DFT results

r²SCAN gives Mg2Sc3CrS8 in R-3m a F_vib(50 K) of 44 meV per atom, a F_vib(100 K) of 42 meV per atom, a F_vib(200 K) of 30 meV per atom, a F_vib(298 K) of 8 meV per atom, a F_vib(600 K) of -100 meV per atom and a F_vib(1000 K) of -300 meV per atom.

r²SCAN predicts that β-TaLi3O4 has a F_vib(50 K) of 70 meV per atom, a F_vib(100 K) of 69 meV per atom, a F_vib(200 K) of 62 meV per atom, a F_vib(298 K) of 48 meV per atom, a F_vib(600 K) of -29 meV per atom and a F_vib(1000 K) of -188 meV per atom.

r²SCAN predicts that ordered Ge0.125Si0.875O2 in P3121, trigonal has a F_vib(50 K) of 102 meV per atom, a F_vib(100 K) of 101 meV per atom, a F_vib(200 K) of 94 meV per atom, a F_vib(298 K) of 82 meV per atom, a F_vib(600 K) of 16 meV per atom and a F_vib(1000 K) of -121 meV per atom.

r²SCAN+rVV10 predicts that YCl3 in C2/m, monoclinic has a F_vib(50 K) of 29 meV per atom, a F_vib(100 K) of 23 meV per atom, a F_vib(200 K) of 0.0 meV per atom, a F_vib(298 K) of -33 meV per atom, a F_vib(600 K) of -180 meV per atom and a F_vib(1000 K) of -433 meV per atom.